Simulation summary

compound & symmetry & functional & optical absorption per unit volume of a small spherical particle in water between 400 and 700 nm [μm²/μm³] & optical absorption per unit volume of a small spherical particle in water between 700 and 1350 nm [μm²/μm³] \\
\hline
orthorhombic Sc3ON2 & Immm, #71 & DFT-r2SCAN & 17 & 33 \\
tetragonal YTiAsO & P4/nmm, #129 & DFT-r2SCAN & 9.2 & 11 \\